[HSE03] SiSn (Pmm2, #25): calculated energy gap = 0.2 eV
[PBE] layered alpha-LiAlO2, +1% (11-20) biaxial strain: calculated energy gap = 6.6 eV